Calculated properties

Sr₂Pd₆SnAs (#166); r2SCAN; absorption of a small sphere in water (400 to 700 nm): 22 μm²/μm³; absorption of a small sphere in water (700 to 1350 nm): 7.5 μm²/μm³
SrCu(HF₂)F₄ (#2); r2SCAN; nearest neighbours (H–F): 1.15 Å; nearest neighbours (Cu–F): 1.75 Å; nearest neighbours (Sr–F): 2.49 Å
SrRhBi₂ (#71); r2SCAN+rVV10; permittivity at 633 nm (ε1): 1.8; permittivity at 633 nm (ε2): 15
Pd6CuAs (I4/mmm); r2SCAN; volume: 14.5 Å³/atom
Sc₂HfPd₅ (#55); r2SCAN; states at the Fermi level: 0.54 per eV per atom
TiVMnCo (#99); r2SCAN; plasma frequency: 3.56 eV; rms Fermi velocity: 2.76 ×10⁵ m/s; resistivity times mean free path: 12.6 ×10⁻¹⁶ Ω m²; lowest plasma frequency: 3.46 eV; highest plasma frequency: 3.75 eV; resistivity times mean free path along best axis: 11.5 ×10⁻¹⁶ Ω m²
CaAu₅In (#119); r2SCAN; interband ε2 (3 eV): 7.5; interband ε2 (5 eV): 4.7
BaSrSiS4 (P21/m); r2SCAN+rVV10; elastic constant (C46): -3.8 GPa